{"compound": "Ba3SrNi", "space_group": "Cc, #9", "method": "r²SCAN+rVV10", "ΔH_f [eV per atom]": 0.03}
{"compound": "CaAg2PuS4", "space_group": "I-4m2", "method": "r2SCAN", "ΔH_f [eV per atom]": -1.32}